Simulation summary

## AtO<sub>6</sub>RhSr (space group No. 149)
r²SCAN shifted to the HSE06 gap results
RI at 589 nm: 1.86

## MnN<sub>8</sub>Na<sub>4</sub>Np<sub>3</sub> (space group No. 2)
r²SCAN shifted to the HSE06 gap results
RI at 589 nm: 2.27

## Ba<sub>2</sub>YbCmO<sub>6</sub> (space group No. 225)
r²SCAN shifted to the HSE06 gap results
RI at 589 nm: 1.15

## Cl<sub>8</sub>Hg<sub>2</sub>TcTl (space group No. 2)
r²SCAN+rVV10 shifted to the HSE06 gap results
RI at 589 nm: 2.45

## O<sub>4</sub>Te<sub>3</sub>Y<sub>4</sub> (space group No. 38)
r²SCAN shifted to the HSE06 gap results
RI at 589 nm: 2.86

## AuF<sub>4</sub>O<sub>2</sub> (space group No. 2)
r²SCAN+rVV10 shifted to the HSE06 gap results
RI at 589 nm: 0.93

## Cs3Rh2O4 (space group Cmcm)
r²SCAN shifted to the HSE06 gap results
RI at 589 nm: 1.93

## Cl<sub>4</sub>TlU (space group No. 15)
r²SCAN+U shifted to the HSE06 gap results
RI at 589 nm: 1.67

## C<sub>26</sub>H<sub>18</sub>N<sub>8</sub>O<sub>6</sub> (space group No. 2)
r²SCAN+rVV10 shifted to the HSE06 gap results
RI at 589 nm: 1.61
direct optical absorption coefficient α at λ = 589 nm: 9.0 per μm

## B<sub>2</sub>BaFeO<sub>6</sub> (space group No. 2)
r²SCAN+U shifted to the HSE06 gap results
RI at 589 nm: 1.76

## Ce<sub>3</sub>K<sub>4</sub>PmS<sub>8</sub> (space group No. 166)
r²SCAN+rVV10 shifted to the HSE06 gap results
refractive index for 589 nm light polarised normal to the c axis: 2.11
index of refraction for c-polarized light (589 nm): 1.99

## KO<sub>6</sub>Rb (space group No. 12)
r²SCAN shifted to the HSE06 gap results
RI at 589 nm: 1.38
direct optical absorption coefficient α at λ = 589 nm: 8.9 per μm